Task: estimate the MACE-MPA-0 (machine-learned potential) result for Gd₂Ni₈SiGe (Immm).
Answer: ΔEf -0.54 eV per atom

Task: estimate the revTPSS result for La₃Y₂ScO₆ (C2/m) (remark: doubtful: it includes the strain energy of another functional's geometry).
Answer: ΔEf -2.85 eV per atom